Calculated properties

[r²SCAN+rVV10] Ir(001) on ZrO2(001) (tetragonal zirconia structure): spacing = 1.64 Å